DFT results

La2MgCu3 [P-3m1] by DFT-r2SCAN => mean Bader basin volume (La) 23.3 Å³, mean Bader basin volume (Mg) 8.0 Å³, mean Bader basin volume (Cu) 25.1 Å³
LuCrB₄ [Pbam] by DFT-r2SCAN => mean Bader basin volume (Lu) 11.9 Å³, mean Bader basin volume (Cr) 9.2 Å³, mean Bader basin volume (B) 8.8 Å³
La₆Ru₂In [C2/m] by DFT-r2SCAN => mean Bader basin volume (La) 27.4 Å³, mean Bader basin volume (Ru) 27.1 Å³, mean Bader basin volume (In) 46.5 Å³
LiCoPtS₄ [Imma] by DFT-r2SCAN => mean Bader basin volume (Li) 3.6 Å³, mean Bader basin volume (Co) 9.2 Å³, mean Bader basin volume (Pt) 16.1 Å³, mean Bader basin volume (S) 22.8 Å³
ZnScCrS4 [Imma] by DFT-r2SCAN => mean Bader basin volume (Zn) 13.5 Å³, mean Bader basin volume (Sc) 9.8 Å³, mean Bader basin volume (Cr) 9.9 Å³, mean Bader basin volume (S) 25.4 Å³
CrTiO₃(OH) [Pmc2₁] by r²SCAN+U => mean Bader basin volume (Cr) 7.6 Å³, mean Bader basin volume (Ti) 7.0 Å³, mean Bader basin volume (O) 12.8 Å³, mean Bader basin volume (H) 1.9 Å³
CaAg2Al2 [P4/nmm] by DFT-r2SCAN => mean Bader basin volume (Ca) 14.8 Å³, mean Bader basin volume (Ag) 29.9 Å³, mean Bader basin volume (Al) 14.3 Å³
ordered Hf₃In₀.₅Ga₀.₅ [P4/mmm] by DFT-r2SCAN => mean Bader basin volume (Hf) 19.4 Å³, mean Bader basin volume (In) 26.0 Å³, mean Bader basin volume (Ga) 22.9 Å³
LuScO₂ [R3̄m] by DFT-r2SCAN => mean Bader basin volume (Lu) 12.2 Å³, mean Bader basin volume (Sc) 21.9 Å³, mean Bader basin volume (O) 14.7 Å³
La8RhAg2 [C2/m] by DFT-r2SCAN => mean Bader basin volume (La) 30.5 Å³, mean Bader basin volume (Rh) 32.7 Å³, mean Bader basin volume (Ag) 35.3 Å³
BaRhCuSb2 [P4/nmm] by DFT-r2SCAN => mean Bader basin volume (Ba) 25.4 Å³, mean Bader basin volume (Rh) 22.0 Å³, mean Bader basin volume (Cu) 16.9 Å³, mean Bader basin volume (Sb) 26.6 Å³
Rb5Au3O2 [Pbam] by r²SCAN+rVV10 => mean Bader basin volume (Rb) 26.8 Å³, mean Bader basin volume (Au) 40.8 Å³, mean Bader basin volume (O) 16.4 Å³